KAgZn3O4 [Cm], +2.4% biaxial strain in the (010) plane, other dimensions held | WC | calculated smallest direct gap: 0.171 eV
Nb$_{2}$IrPt$_{5}$ [I4/mmm, #139] | MACE-MPA-0 (machine-learned potential) | bulk modulus: 266 GPa
Y2NiZn [Amm2] | rev-vdW-DF2 | density of states within about 0.2 eV of the Fermi level: 0.905 states/eV per atom | mean Fermi velocity: 2.717 10⁵ m/s
ordered Pb$_{2}$SnSTe$_{0.5}$Se$_{1.5}$ [C2, #5] | r2SCAN+SOC (remark: doubtful: it includes the strain energy of another functional's geometry) | energy of formation: -0.47 eV per atom
GaAlAsSb [P3m1] | mBEEF | volume: 25.9 Å³ per atom
HgTa$_{2}$O$_{6}$ [Imm2, #44] | r²SCAN | energy of formation: -2.46 eV per atom
Ga$_{6}$N$_{5}$As [P31m, #157] | r2SCAN+D3(BJ) | hole mass (harmonic mean over directions): 0.403 m_e
Nb8Cu [I4/mmm] | GGA-PBEsol | bulk modulus: 182 GPa
Hg$_{4}$Zn$_{2}$SeTe$_{5}$ [Cm, #8] | GGA-PBEsol | bulk modulus: 45 GPa
half-Heusler TaCoSn | DFT-LDA | lowest optical phonon at the zone centre (negative if imaginary): 189.5 cm⁻¹
Sc$_{3}$AuGa$_{3}$Si$_{2}$ [P$\bar{6}$2m, #189] | WC | energy of formation: -0.66 eV per atom
Li2ZnGeSe4 [I-42m] | HSE | calculated smallest direct gap: 2.283 eV [experimental value: Li2ZnGeSe4 (monoclinic, Pc): band gap = 1.86 eV]